With r²SCAN, we obtain for Cd5SSe3Te in R3m a mass density of 6.784 g/cc, an avg. NN distance r_NN of 2.837 angstrom, a lattice constant a of 4.036 angstrom, a cell parameter along the c axis of 49.89 angstrom and an avg. NN distance at the Cd site (6 neighbors) of 2.865 angstrom. With r²SCAN, we obtain for MgAl2N in P6_3/mmc a mass density of 2.901 g/cc, an avg. NN distance r_NN of 2.275 angstrom, a lattice constant a of 2.944 angstrom, a cell parameter along the c axis of 14.07 angstrom and an avg. NN distance at the Al site (3 neighbors) of 2.070 angstrom. With GGA-PBEsol, we obtain for CsRbSrH4 in Cmcm a mass density of 3.031 g/cc, an avg. NN distance r_NN of 2.540 angstrom, a lattice constant a of 6.689 angstrom, a lattice parameter b of 15.18 angstrom, a cell parameter along the c axis of 6.691 angstrom and an avg. NN distance at the Sr site (6 neighbors) of 2.393 angstrom. Calculations on In2Ru in P4/mmm with r²SCAN yield a mass density of 8.657 g/cc, an avg. NN distance r_NN of 2.743 angstrom, a lattice constant a of 4.563 angstrom, a cell parameter along the c axis of 3.046 angstrom and an avg. NN distance at the Ru site (10 neighbors) of 2.804 angstrom. With r²SCAN, we obtain for ordered CdSn0.5Ge0.5As2 in Ama2 a mass density of 5.454 g/cc, an avg. NN distance r_NN of 2.523 angstrom, a lattice constant a of 8.559 angstrom, a lattice parameter b of 8.534 angstrom and a cell parameter along the c axis of 11.94 angstrom. With r²SCAN, we obtain for Cu3N in Pm-3m (ε_biax = -0.8% in the (110) plane) a mass density of 6.303 g/cc, an avg. NN distance r_NN of 1.886 angstrom, a minimum first-shell distance around Cu of 1.878 angstrom, a distance from copper to the furthest atom in its first coordination sphere of 1.894 angstrom and an ε_zz (z normal to the (110) plane) of 0.898 %. As measured, unstrained Cu3N (D0_9, Pm-3m) has a density of 5.84 g/cm³. With r²SCAN, we obtain for La5Sc3Sb8 in R-3m a mass density of 5.927 g/cc, an avg. NN distance r_NN of 3.105 angstrom, a lattice constant a of 8.956 angstrom, a cell parameter along the c axis of 21.82 angstrom and an avg. NN distance at the Sc site (6 neighbors) of 3.048 angstrom. With GGA-PBEsol, we obtain for MnCo2Pd8 in C2/m a mass density of 11.16 g/cc, an avg. NN distance r_NN of 2.625 angstrom, a lattice constant a of 13.70 angstrom, a lattice parameter b of 3.830 angstrom, a cell parameter along the c axis of 6.026 angstrom and a β angle of the conventional unit cell of 105.5 deg. With r²SCAN, we obtain for Mg2SnS2Te in P3m1 a mass density of 4.375 g/cc, an avg. NN distance r_NN of 2.736 angstrom, a lattice constant a of 3.961 angstrom, a cell parameter along the c axis of 10.03 angstrom and an avg. NN distance at the Mg site (6 neighbors) of 2.754 angstrom. With GGA-PBEsol, we obtain for Mn4Ni5 in I4/m a mass density of 9.067 g/cc, an avg. NN distance r_NN of 2.359 angstrom, a lattice constant a of 8.618 angstrom, a cell parameter along the c axis of 2.531 angstrom and an avg. NN distance at the Mn site (13 neighbors) of 2.489 angstrom. Calculations on Co2Cu4AgNi in Pmm2 with GGA-PBEsol yield a mass density of 9.555 g/cc, an avg. NN distance r_NN of 2.468 angstrom, a lattice constant a of 2.547 angstrom, a lattice parameter b of 3.527 angstrom, a cell parameter along the c axis of 10.42 angstrom and an avg. NN distance at the Ni site (12 neighbors) of 2.492 angstrom. Calculations on IrNi3SiGe in P-6m2 with r²SCAN yield a mass density of 10.66 g/cc, an avg. NN distance r_NN of 2.358 angstrom, a lattice constant a of 4.059 angstrom, a cell parameter along the c axis of 5.122 angstrom and an avg. NN distance at the Ir site (11 neighbors) of 2.585 angstrom. With r²SCAN, we obtain for NbPtCu4 in F-43m (+1.2% biaxial strain in the (001) plane) a mass density of 11.51 g/cc, an avg. NN distance r_NN of 2.520 angstrom, a minimum first-shell distance around Pt of 2.783 angstrom, a distance from platinum to the furthest atom in its first coordination sphere of 2.940 angstrom and an ε_zz (z normal to the (001) plane) of -1.047 %. With r²SCAN, we obtain for La2RhCd4Ge2 in I4/mmm a mass density of 7.460 g/cc, an avg. NN distance r_NN of 2.895 angstrom, a lattice constant a of 4.426 angstrom, a cell parameter along the c axis of 22.17 angstrom and an avg. NN distance at the Cd site (11 neighbors) of 3.097 angstrom. With GGA-PBEsol, we obtain for Cr4Mg2CAs in P-3m1 a mass density of 5.456 g/cc, an avg. NN distance r_NN of 2.342 angstrom, a lattice constant a of 2.851 angstrom, a cell parameter along the c axis of 14.85 angstrom and an avg. NN distance at the Mg site (12 neighbors) of 2.840 angstrom. With r²SCAN, we obtain for Pd6AlSb in Amm2 a mass density of 10.65 g/cc, an avg. NN distance r_NN of 2.731 angstrom, a lattice constant a of 7.871 angstrom, a lattice parameter b of 5.582 angstrom and a cell parameter along the c axis of 16.77 angstrom. With HSE, we obtain for Ca2PbO4 in I4/mmm a mass density of 5.542 g/cc, an avg. NN distance r_NN of 2.112 angstrom, a lattice constant a of 4.196 angstrom, a cell parameter along the c axis of 11.96 angstrom and an avg. NN distance at the Pb site (6 neighbors) of 2.099 angstrom. With GGA-PBEsol, we obtain for Fe2Ir4Cu3 in C2/m a mass density of 15.68 g/cc, an avg. NN distance r_NN of 2.553 angstrom, a lattice constant a of 8.075 angstrom, a lattice parameter b of 3.750 angstrom, a cell parameter along the c axis of 7.771 angstrom and a β angle of the conventional unit cell of 105.3 deg. Calculations on Ti3VSe3Te5 in P3m1 with r2SCAN+rVV10 yield a mass density of 5.781 g/cc, an avg. NN distance r_NN of 2.662 angstrom, a lattice constant a of 3.625 angstrom, a cell parameter along the c axis of 26.99 angstrom and an avg. NN distance at the Ti site (6 neighbors) of 2.709 angstrom. Calculations on ordered Hf0.75Ti0.25P in P3m1 with r²SCAN yield a mass density of 8.479 g/cc, an avg. NN distance r_NN of 2.548 angstrom, a lattice constant a of 3.626 angstrom, a cell parameter along the c axis of 12.17 angstrom and a shortest interatomic distance involving Ti of 2.454 angstrom. Calculations on BaZrO3 in I4/mcm with r²SCAN yield a mass density of 6.174 g/cc, a lattice constant a of 5.946 angstrom, a cell parameter along the c axis of 8.416 angstrom and an avg. 1NN shell distance (Ba site) of 2.949 angstrom. Experimentally, BaZrO3 (cubic, Pm-3m) has a density of 6.26 g/cm³ (theoretical density). With GGA-PBEsol, we obtain for NiCo5Ge3 in P6_3/mcm a mass density of 9.379 g/cc, an avg. NN distance r_NN of 2.349 angstrom, a lattice constant a of 6.875 angstrom, a cell parameter along the c axis of 4.942 angstrom and an avg. NN distance at the Ni site (14 neighbors) of 2.586 angstrom. With GGA-PBEsol, we obtain for IrPtNiGa in P4/nmm a mass density of 16.05 g/cc, an avg. NN distance r_NN of 2.603 angstrom, a lattice constant a of 3.899 angstrom, a cell parameter along the c axis of 7.019 angstrom and an avg. NN distance at the Ir site (12 neighbors) of 2.652 angstrom. Calculations on Zn6IrPt in P4/mmm with r²SCAN yield a mass density of 11.72 g/cc, an avg. NN distance r_NN of 2.619 angstrom, a lattice constant a of 3.704 angstrom, a cell parameter along the c axis of 8.050 angstrom and an avg. NN distance at the Zn site (12 neighbors) of 2.696 angstrom.